BEEF-vdW predicts that Cd2HgS2Se (space group P1) has an atomic volume of 25.2 Å3/atom.
DFT-HSE06 predicts that CdHgZn2Te3Se (space group Cm) has a crystal density of 6.164 g/cc, a mean distance to the closest neighbouring atom of 2.625 Å, a cell parameter a of 8.823 Å, a cell parameter along the b axis of 8.791 Å, a lattice parameter c of 6.291 Å and a β (conventional cell) of 90.17 °.
DFT-HSE06 predicts that D022 VPt3 (uniaxial [110] strain of -0.75%) has a calculated bandgap energy of 0.00 eV.
HSE06+D3 gives antimonselite (antimony(III) selenide) (uniaxial [001] strain of -1%) a lowest ω_opt(Γ) (< 0 if imaginary) of 14.30 cm⁻¹.